Simulation summary

Compound  Space group  System  Functional  Surface energy [J/m²]
cubic Sn₄P₃S  Pm-3m  (111) face  PBEsol  0.56